DFT results

According to r²SCAN, AlFe2Mn2 in R-3m has an average volume per atom of 13 A^3/atom.
According to LDA, Ga4SSe5 in Cm (remark: doubtful) has a directionally averaged hole effective mass (harmonic mean) of 0.736 m₀.
At the r2SCAN+D3(BJ) level, Br2S2Zr in C2/m shows a directionally averaged hole effective mass (harmonic mean) of 2.491 m₀.
According to r²SCAN, AlH6K2Li in Fm-3m (ε_biax = +0.8% in the (001) plane) has an average volume per atom of 12 A^3/atom.
According to PBE0, periclase (MgO) (ε_[110] = +0.8%, uniaxial) has a calculated band gap of 7.2 eV. In experiments on unstrained MgO (Fm-3m), the band gap is 7.7 eV (direct, optical).
According to HSE06+D3, GaPSe4 in P-42c (under 0.5 GPa) has a min. optical phonon freq. at Γ (imag. as negative) of 40.76 cm⁻¹.
According to PBEsol, Y4Zr3TaAs4 in C2/m has a density of states N(E) averaged over approximately EF ± 0.4 eV of 0.762 states/eV per atom, a G_VRH of 56.86 GPa, an isotropic Young's modulus in the Voigt–Reuss–Hill (VRH) scheme of 144.7 GPa, a largest normal-mode wavenumber at the simulation cell's Brillouin-zone center of 254.5 cm⁻¹, a formation energy referenced to the I4/mmm phases of YZrAs and YTaAs of 11.10 meV/atom and a Poisson's ratio from the Hill-averaged bulk and shear moduli of 0.272.
At the PBEsol level, YNi2GeAs in I4mm shows a density of states N(E) averaged over approximately EF ± 0.2 eV of 0.455 states/eV per atom, a G_VRH of 58.13 GPa, an isotropic Young's modulus in the Voigt–Reuss–Hill (VRH) scheme of 152.2 GPa, an elastic stiffness coefficient c11 of 213.7 GPa, an elastic stiffness coefficient c12 of 66.20 GPa and an elastic stiffness coefficient c13 of 108.5 GPa.
According to HSE06, MgS in P42/mnm has a calculated band gap of 4.5 eV.
At the PET-OMat-S (machine-learned potential) level, Ca3Cu2Mg in P4/mmm (ε_biax = -0.5% in the (100) plane) shows a strain energy per atom of 0.192 meV/atom and a direction-averaged in-plane stress σip (positive for tension) of -0.245 GPa.
According to GAM, CaLi4P2 in R-3m has a mean clamped-ion dielectric constant of 7.895, a mean long-wavelength refractive index of 2.810 and a birefringence Δn (ne − no) of 0.190.
At the PET-OMat-S (machine-learned potential) level, Cd5S3SeTe in R3m shows an average volume per atom of 29 A^3/atom.
According to PBEsol, Ge4Mg2S3Se3 in Cm has a min. optical phonon freq. at Γ (imag. as negative) of -33.28 cm⁻¹.
At the HSE06 level, LiAlTe2 in P3m1 shows a calculated band gap of 1.2 eV.
At the HSE06 level, LaInSe3 in P21/m (remark: doubtful: it includes the strain energy of another functional's geometry) shows a formation energy of -1.4 eV per atom.
At the LDA level, Al2As2In3P3 in R3m (under 1.5 GPa) shows an average volume per atom of 23 A^3/atom.
At the PBEsol level, CoIr3Sb4Te4 in R3 shows a calculated minimum direct band gap of 0.790 eV.
At the HISS level, LuN2Ta in P63/mmc (remark: without LO-TO splitting) shows a top zone-centre optical mode of 719 cm⁻¹.
At the r²SCAN level, Cd2MgPbSSe2Te in P1 shows a CBM effective mass of 0.31 m₀.
At the WC level, CdS3SeZn3 in R3m (remark: doubtful: it includes the strain energy of another functional's geometry) shows a formation energy of -0.7 eV per atom.
According to TM, SSe3SnZr in P3m1 (under 1.5 GPa) has a calculated minimum direct band gap of 1.072 eV.
According to MACE-MPA-0 (machine-learned potential), CaPdAl6 in P4/mmm has a bulk modulus of 75 GPa.
According to SCAN+rVV10, Cu3Au-type GeMn3 (ε_[001] = +1.2%, uniaxial) (remark: doubtful) has an average volume per atom of 12 A^3/atom.
At the BLYP level, Cl6GeNa2Sr in R3 (remark: doubtful) shows a directionally averaged hole effective mass (harmonic mean) of 4.162 m₀.